dihafnium silicide [I4/mcm] | DFT (LDA) | DOS within ~0.2 eV of EF 0.406 states/eV per atom
TiW5 [Cmmm], (010) surface, 13.5 Å film | DFT (PBEsol) | DOS within ~0.2 eV of EF 0.646 states/eV per atom